DFT results

Calculations on La2 O6 Sc1 Y1 (P$\bar{3}$m1) with r2SCAN meta-GGA yield an average electron effective mass of 0.55 m0. Calculations on Li2 O4 Pb1 Ti1 (I$\bar{4}$m2) (at 6 GPa) with DFT (PBE) (remark: doubtful: the gap is so narrow that the bands may be inverted) yield an average electron effective mass of 0.82 m0. With DFT (PBE), we obtain for Ca2ZrTiO6 (P4/mmm) (on the lattice of Sr2ZrTiO6) (remark: doubtful) an average electron effective mass of 0.68 m0. Calculations on NbVO5 (Cm) with DFT (PBE) yield an average electron effective mass of 1.41 m0. With DFT-LDA, we obtain for Br6 Cs1 Rb1 Sn2 (P4/mmm) (remark: doubtful: the gap is so narrow that the bands may be inverted) an average electron effective mass of 0.07 m0. With DFT (PBEsol), we obtain for B-Ta2O5 (C2/c) an average electron effective mass of 1.75 m0. Calculations on GaAlBN3 (P3m1) (at 3 GPa) with DFT (PBE) yield an average electron effective mass of 0.38 m0. Calculations on Ba3 O9 Sn1 Ti2 (P4/mmm) (at 12 GPa) with DFT (PBE) yield an average electron effective mass of 0.63 m0. With mBJ, we obtain for C2 Hf1 Si1 (P6$_{3}$mc) (+1.6% biaxial strain in the (0001) plane) (remark: doubtful: the k-points may have missed a band edge, or a crossing of bands) an average electron effective mass of 0.72 m0. With DFT (PBEsol), we obtain for Hf2TiO6 (Immm) (remark: doubtful) an average electron effective mass of 2.46 m0. With rSCAN, we obtain for matlockite-type BaFCl (P4/nmm) (at 0.5 GPa) an average electron effective mass of 0.54 m0. Calculations on ZnV2O6 (C2) (+1% uniaxial strain along [001]) with DFT (PBE) yield an average electron effective mass of 3.24 m0. With r2SCAN meta-GGA, we obtain for ordered Sn$_{0.75}$Si$_{0.25}$O$_{2}$ (Immm) an average electron effective mass of 0.25 m0. Calculations on Fe2 O6 Pb1 Ti1 (R3) with PBE+U (remark: doubtful) yield an average electron effective mass of 9.11 m0. Calculations on Ge3HfO8 (Immm) (+1.5% uniaxial strain along [010], other dimensions held) with GLLB-SC yield an average electron effective mass of 0.31 m0. With DFT (PBEsol), we obtain for Ca1 Cd2 P2 (P$\bar{3}$m1) an average electron effective mass of 0.11 m0. With PBE+D4, we obtain for ordered InSe$_{0.5}$S$_{0.5}$ (P$\bar{6}$m2) an average electron effective mass of 0.10 m0. With DFT (PBE), we obtain for Pb1 S1 Se1 Zn1 (P3m1) an average electron effective mass of 0.38 m0. Calculations on Mg1 O6 Si2 Zn1 (R3) with DFT (PBE) yield an average electron effective mass of 0.37 m0. Calculations on 2H-CuInO2 (P63/mmc) with DFT (PBEsol) yield an average electron effective mass of 0.49 m0. With AM05, we obtain for Mn1 O3 Zr1 (R$\bar{3}$) (remark: doubtful) an average electron effective mass of 2.44 m0. Calculations on Cd3 Pb2 S4 Se1 (Imm2) (+1.5% biaxial strain in the (001) plane, other dimensions held) with DFT (PBEsol) (remark: doubtful) yield an average electron effective mass of 0.31 m0. Calculations on tetragonal barium titanate with r2SCAN meta-GGA (remark: doubtful) yield an average electron effective mass of 0.71 m0. When it is measured, the electron mass is 6.5 m_e (n-type). With DFT (PBE), we obtain for Mg1 Pb2 Se6 Zn3 (P31m) an average electron effective mass of 0.39 m0. With DFT (PBE), we obtain for S1 Se1 Te1 Zn3 (P3m1) (-3% biaxial strain in the (11-20) plane) an average electron effective mass of 0.11 m0. With GLLB-SC, we obtain for Ba1 Hf2 O6 Sr1 (P4/mmm) (+2% uniaxial strain along [110], other dimensions held) an average electron effective mass of 0.56 m0. With r²SCAN+rVV10, we obtain for Al4 Ga1 In1 N6 (Cm) an average electron effective mass of 0.27 m0. Calculations on LiBiZr2O6 (P4/mmm) with revPBE yield an average electron effective mass of 0.47 m0. With r²SCAN+D3(BJ), we obtain for α-mercuric iodide an average electron effective mass of 0.21 m0. In the lab, HgI2 (phase not stated) shows an electron mass of 0.37 m_e (single crystal, in the basal plane, 1.2 K, cyclotron resonance). Calculations on ordered MgS$_{0.8}$Se$_{0.2}$ (Imm2) with TPSS yield an average electron effective mass of 0.25 m0. With DFT-LDA, we obtain for Ge2 N4 Sn1 (Imma) (-0.75% biaxial strain in the (001) plane) an average electron effective mass of 0.13 m0. Calculations on Ag1 H1 O6 V2 (R3) with DFT (PBE) yield an average electron effective mass of 1.73 m0.